Formula & Symmetry & Theory & E − E(Cc ordering) [meV atom⁻¹] \\
\hline
YGaAlN$_3$ & P2$_1$ & PBEsol & -0.388 \\
ordered Mg$_{0.25}$Zn$_{0.75}$O & Cm & BLYP & -0.580 \\
ordered NbAs$_{0.5}$P$_{0.5}$ & P1 & PBEsol & 2.300 \\